First-principles data

Calculations on hexagonal Ag6InBi (P-6m2) with DFT-r2SCAN yield a ρλ product along the least favorable axis of 16.6 ×10⁻¹⁶ Ω m². Calculations on BaAgF5 (P-1) with DFT-r2SCAN yield an average QTAIM charge of Ag of 1.53 e, an average QTAIM charge of Ba of 1.76 e and an average QTAIM charge of F of -0.66 e. Calculations on cubic Sc12Co6In (Im-3) with DFT-r2SCAN yield a bulk modulus B of 75 GPa. Calculations on tetragonal Nb4NiP (P4/mcc) with DFT-r2SCAN yield a mean atomic volume of 15.6 Å3/atom. With DFT-r2SCAN, we obtain for monoclinic PaUO5 (C2/c) a heat of formation of -3.67 eV per atom. Calculations on orthorhombic SrLaPtAu (Amm2) with DFT-r2SCAN yield an unscreened plasma frequency of 4.04 eV, a root-mean-square Fermi velocity of 4.81 ×10⁵ m/s, a product of resistivity and mean free path of 15.3 ×10⁻¹⁶ Ω m², a ħω_p,min of 3.46 eV, a largest principal value of ω_p of 4.47 eV and a resistivity–mean free path product along the best axis of 13.0 ×10⁻¹⁶ Ω m². Calculations on monoclinic MnNp2Cl8 (C2/m) with r2SCAN+U+rVV10 yield an E_above_hull of 48 meV/atom, a density of 4.80 g/cm3 and a formation enthalpy with spin-orbit coupling of -2.134 eV per atom. With r2SCAN+U+rVV10, we obtain for AgMnH2Cl8 (C2/m) a conduction-band effective mass of 3.10 m₀.